With HSE, we obtain for a lithium-for-aluminum substitution in aluminum nitride (AlN) (charge -1, spin 1/2, about C3v symmetry, nucleus: Li with 4 N at 1.95 to 2.37 Å, part of the defect, 2.37 Å from the atom with the most spin) an isotropic HFCC of ⁷Li of -7.27 MHz, an anisotropic ⁷Li hyperfine constant b (A∥ = a + 2b) of 2.54 MHz, a nuclear quadrupole coupling constant of lithium-7 of -0.41 MHz, an electric field gradient asymmetry parameter of 0.00, a Voronoi spin population of the atom of 0.018 electrons and an integrated s spin density inside the atomic PAW sphere of -0.001 electrons.

Calculations on C on O's site next to Li on Ga's site in beta-Ga2O3 [C2/m] (charge +1, spin 1/2, on the Ga site with 6 O at a mean 2.00 Å and the O site with 4 Ga at a mean 2.01 Å, about Cs symmetry, nucleus: Li with 3 O at 1.78 to 1.92 Å and 1 C at 2.11 Å, part of the defect, 2.11 Å from the atom with the most spin) with PBEsol on HSE06 geometries (remark: this charge is never the stable one) yield an isotropic HFCC of ⁷Li of 18.5 MHz, an anisotropic ⁷Li hyperfine constant b (A∥ = a + 2b) of 3.77 MHz, a nuclear quadrupole coupling constant of lithium-7 of -0.26 MHz and a Voronoi spin population of the atom of 0.050 electrons.